Simulation summary

## In2Ga2Al2PN5 [C2, #5]
DFT (r2SCAN) results
formation energy referenced to the Pmm2 phases of InGaAlN3 and InGaAlP3: 114.8 meV per atom

## In2Ga2Al2P3N3 [Pmm2]
SG4 results
remark: doubtful: it includes the strain energy of another functional's geometry
formation energy referenced to the Pmm2 phases of InGaAlN3 and InGaAlP3: 202.8 meV per atom